First-principles data

Task: estimate the SevenNet-l3i5+D3(BJ) (machine-learned potential) result for Sn3SiO8 (C222).
Answer: Voigt–Reuss–Hill shear modulus 57.28 GPa, E_Hill 153.7 GPa, VRH Poisson's ratio 0.341, longitudinal wave speed cL in a polycrystal 6.478 km/s, transverse wave speed cT in a polycrystalline solid 3.180 km/s and θD from the mean sound velocity 457.9 K